Compound, Symmetry, Case, Functional, Remark, Result
titanium(III) nitride, Fm-3m, "P at a vacancy trap on the Ti sublattice, P coordinated by 3 N", r²SCAN, "rough, from a coarse k-mesh", relaxation volume 1.8 Å^3
CH₃CH on the Al-terminated (10-11) surface of Ni₂Al₃, -, -, r2SCAN+rVV10//rev-vdW-DF2, the same calculation in rev-vdW-DF2 missed its lab check, energy of formation from CH₄(g) and H₂(g) 1.09 eV
the reaction SiF2CH3* → CH3* + SiF2* on Si-terminated ZrSi2(021) (axes c < a < b), -, -, RPBE//rev-vdW-DF2, -, reaction barrier measured from the adsorbed reactant 1.68 eV
"alpha-cristobalite SiO₂ (101) surface, single silanol coverage 4.9 /nm²", -, "reaction O-H* + ZrCp(NMe2)3 → O-Zr(C5H5)(NMe2)2* + HNMe2 (first ligand exchange), A = 1.63 nm² per surface cell", r2SCAN+rVV10, this method missed its lab check on barriers; a barrierless path may exist; a higher saddle may lie on the way; the saddle covers only a later part of the step; the saddle covers only part of the step, reverse barrier from the adsorbed products 0.35 eV
SbBr₃(cr), -, "Pnma molecular crystal, 4 f.u. per primitive cell", rev-vdW-DF2, -, "dens. 4.606 g/cm^3; smallest of the lattice parameters a, b and c 6.718 Å; second-longest unit-cell edge 8.122 Å; largest lattice constant 9.554 Å"
intermetallic Zr₄Al₃, P6/mmm, "pair made of the nitrogen interstitial and a missing zirconium atom, Zr vacancy on the 2d site", r²SCAN, probably only metastable against splitting into two defects, relaxation volume V_rel calculated with a supercell of 189 lattice sites 1.1 Å^3; distance from the point-defect atom to the closest zirconium atom 2.12 Å; distance from the N defect atom to the center of the vacant site 1.65 Å; net atomic charge of the N defect atom from Bader analysis -1.69 e
gallium monoarsenide, -, "carbon interstitial, net spin moment: 2 μB for charge 0, 1 μB for charge -1", DD-r2SCAN, the spin is unsure; one vibration describes it poorly; such values missed their lab check, "Huang-Rhys parameter for charge state 0, from the relaxed geometry of charge state -1 44; effective phonon frequency ħΩ for charge state 0 in the 0/-1 configuration coordinate diagram 8 meV; Huang-Rhys parameter for charge state -1, from the relaxed geometry of charge state 0 29; effective phonon frequency ħΩ for charge state -1 in the 0/-1 configuration coordinate diagram 15 meV; FWHM at 0 K of the luminescence from hole capture by a centre of charge -1 0.14 eV"
antipolar orthorhombic Pbca Hf₀.₇₅Zr₀.₂₅O₂ with a magnesium cation fraction of 6.25% and a compensating oxygen-vacancy concentration of 3.12% of O sites, -, "zero pressure, one Hf₂₃Zr₇Mg₂O₆₂ SQS", GGA-PBEsol, not checked against measurements, relative energy (polar Pca2_1 phase = 0) -13.8 meV per formula unit